DFT results

Compound, Space group, Case, Theory, Remark, Result
wurtzite AlN, P63mc, "B on Al's site next to interstitial N, charge +1, spin 1, about Cs symmetry", PBEsol on HSE06 geometries, the ground state is unsure, summed spin population Σρ(Al) 0.15 electrons; summed spin population Σρ(B) 0.06 electrons; summed spin population Σρ(N) 1.79 electrons
α-aluminum(III) oxide, #167, "Mg_Al-Cuᵢ complex, charge +1, spin 1/2, about C1 symmetry", DD-PBE0 on HSE06 geometries, -, summed spin population Σρ(Al) 0.00 electrons; summed spin population Σρ(Cu) 0.74 electrons; summed spin population Σρ(Mg) 0.00 electrons; summed spin population Σρ(O) 0.26 electrons